First-principles data

compound, symmetry, case, functional, ΔV/V [%]
kotulskite (PdTe), P63/mmc, at 3 GPa, GGA-PBEsol, -2.399
Ti2InC MAX phase, -, at 7.5 gigapascals, GGA-PBEsol, -4.704
delafossite CuAlO2, "R-3m, #166", at 8 gigapascals, GGA-PBEsol, -4.147
epsilon-TiH2, "I4/mmm, #139", at 9 gigapascals, GGA-PBEsol, -5.313
θ-Al2Cu, "I4/mcm, #140", at 6 gigapascals, GGA-PBEsol, -4.845
α-MgH2, "P42/mnm, #136", at 2.5 gigapascals, GGA-PBEsol, -4.474
AlBP2, "P-4m2, #115", at 20 gigapascals, GGA-PBEsol, -12.56
greenockite (CdS), -, at 1 gigapascals, GGA-PBEsol, -1.506
β-ZrNCl, -, at 3 gigapascals, PBE+D3(BJ), -5.106
cristobalite-type BAsO4, "I-4, #82", at 3 gigapascals, r²SCAN, -4.931
wurtzite InN, -, at 3 gigapascals, GGA-PBEsol, -2.091
infinite-layer CaCuO2, -, at 20 gigapascals, GGA-PBEsol, -11.73
Ca2ZnN2, I4/mmm, at 16 GPa, GGA-PBEsol, -12.77
wurtzite MgSe, -, at 1.5 gigapascals, GGA-PBEsol, -2.902
tetragonal YC2, -, at 12 gigapascals, r²SCAN, -8.334
LiBaAs, "P-6m2, #187", at 0.5 gigapascals, GGA-PBEsol, -1.298